crystal & functional & remark & result \\
\hline
orthorhombic CdP$_2$(010)/sillenite-type Bi$_{12}$SiO$_{20}$(100) heterojunction & r²SCAN+rVV10 with HSE06 band edges & - & valence band offset of CdP$_2$ with respect to Bi$_{12}$SiO$_{20}$ 1.78 eV \\
α-Ge$_3$N$_4$(10$\bar{1}$0)/tetragonal LaOF(100) heterojunction & r²SCAN+rVV10 with HSE06 band edges & - & valence band offset of Ge$_3$N$_4$ with respect to LaOF 0.71 eV; conduction band offset of Ge$_3$N$_4$ with respect to LaOF -1.86 eV \\
tetragonal InGaAs$_2$(112) [zincblende (110)]/tetragonal CdSnAs$_2$(110) heterojunction, coincidence cell 3 & hybrid DFT (HSE06) & not checked against measurements & valence band offset of InGaAs$_2$ with respect to CdSnAs$_2$ -0.04 eV; conduction band offset of InGaAs$_2$ with respect to CdSnAs$_2$ 0.36 eV \\
R-3 CaPtF6(01-12) on R-3c AlF3(10-11) & r²SCAN+rVV10 with HSE06 band edges & - & valence band offset of CaPtF$_6$ with respect to AlF$_3$ 2.82 eV; conduction band offset of CaPtF$_6$ with respect to AlF$_3$ -3.28 eV \\
tetragonal GeO$_2$(100)/cubic Li$_2$Se(110) heterojunction & r²SCAN+rVV10 with HSE06 band edges & - & valence band offset of GeO$_2$ with respect to Li$_2$Se -1.50 eV; conduction band offset of GeO$_2$ with respect to Li$_2$Se -1.43 eV \\
I-42d CuInS2(101) on R3m MoS2(0001) & r²SCAN+rVV10 with HSE06 band edges & - & valence band offset of CuInS$_2$ with respect to MoS$_2$ 0.05 eV; conduction band offset of CuInS$_2$ with respect to MoS$_2$ -0.17 eV \\
hexagonal CdSe(10$\bar{1}$0)/cubic ZrO$_2$(111) heterojunction & r²SCAN+rVV10 with HSE06 band edges & - & valence band offset of CdSe with respect to ZrO$_2$ 2.37 eV; conduction band offset of CdSe with respect to ZrO$_2$ -1.16 eV \\
cubic ZnSe(100)/tetragonal InGaAs$_2$(001) [zincblende (100)] heterojunction, coincidence cell 3 & hybrid DFT (HSE06) & not checked against measurements & valence band offset of ZnSe with respect to InGaAs$_2$ -0.60 eV; conduction band offset of ZnSe with respect to InGaAs$_2$ 1.15 eV \\
orthorhombic Ca$_2$SiO$_4$(100)/SiO$_2$(100) [P4$_1$2$_1$2] heterojunction & r²SCAN+rVV10 with HSE06 band edges & - & valence band offset of Ca$_2$SiO$_4$ with respect to SiO$_2$ 1.26 eV; conduction band offset of Ca$_2$SiO$_4$ with respect to SiO$_2$ -0.37 eV \\
trigonal ThCu$_2$P$_2$(0001)/t-ZrO$_2$(100) heterojunction & r²SCAN+rVV10 with HSE06 band edges & - & valence band offset of ThCu$_2$P$_2$ with respect to ZrO$_2$ 3.09 eV; conduction band offset of ThCu$_2$P$_2$ with respect to ZrO$_2$ -2.25 eV \\
P41212 TeO2(110) on C2/c Nb2O5(111) & r²SCAN+rVV10 with HSE06 band edges & - & valence band offset of TeO$_2$ with respect to Nb$_2$O$_5$ 0.23 eV; conduction band offset of TeO$_2$ with respect to Nb$_2$O$_5$ 0.25 eV \\
orthorhombic YF$_3$(101)/monoclinic LuNbO$_4$(010) heterojunction & r²SCAN+rVV10 with HSE06 band edges & - & valence band offset of YF$_3$ with respect to LuNbO$_4$ -2.12 eV; conduction band offset of YF$_3$ with respect to LuNbO$_4$ 2.99 eV \\
P-4m2 HgCdTe2(100) [zincblende (110)] on P212121 Ag2SiO3(010) & r²SCAN+rVV10 with HSE06 band edges & - & valence band offset of HgCdTe$_2$ with respect to Ag$_2$SiO$_3$ 1.00 eV; conduction band offset of HgCdTe$_2$ with respect to Ag$_2$SiO$_3$ -0.59 eV \\
hexagonal Li$_3$As(0001)/cubic ZrO$_2$(111) heterojunction & r²SCAN+rVV10 with HSE06 band edges & - & valence band offset of Li$_3$As with respect to ZrO$_2$ 4.52 eV; conduction band offset of Li$_3$As with respect to ZrO$_2$ 0.60 eV \\
P-4m2 InGaSb2(100) [zincblende (110)] on C2/m Al2O3(100) & r²SCAN+rVV10 with HSE06 band edges & - & valence band offset of InGaSb$_2$ with respect to Al$_2$O$_3$ 3.63 eV; conduction band offset of InGaSb$_2$ with respect to Al$_2$O$_3$ -2.89 eV \\
tetragonal SrTiN$_2$(001)/monoclinic ZrS$_3$(001) heterojunction & r²SCAN+rVV10 with HSE06 band edges & - & valence band offset of SrTiN$_2$ with respect to ZrS$_3$ 1.31 eV; conduction band offset of SrTiN$_2$ with respect to ZrS$_3$ 1.26 eV \\